Calculated properties

Task: estimate the r²SCAN-D4//ωB97X-D3(BJ) result for the polar dissociation of an isolated MoOBr molecule to MoBr⁺ and O⁻ by electron impact (remark: not checked against measurements).
Answer: thermochemical threshold energy at 0 K 12.99 eV